formula  case  method  remark  isotropic hfcc for ¹⁹⁵Pt [MHz]
3C-silicon carbide  platinum incorporated on the silicon sublattice, 3C polytype, charge +1, spin 1/2, about C1 symmetry, nucleus: Pt with 4 C at 2.01 to 2.03 Å, part of the defect and with the most spin  PBEsol on HSE06 geometries  transition-metal guests' couplings missed their lab check; much of the isotropic part may be the PAW potential's error; the orbital term is left out, and may be large  -228